{"formula": "gas-phase acac/silyl exchange Rh(acac)(cod) + SiHCl₃ → Rh(SiCl₃)(cod) + Hacac", "case": "Hacac: acetylacetone (enol), acac: acetylacetonate, cod: 1,5-cyclooctadiene", "xc": "ωB97M-V//ωB97X-D3(BJ)", "remark": "not checked against measurements", "enthalpy of the singlet transition state for step 1 of 2 relative to the separated reactants at 298 K [kJ/mol]": 22.5}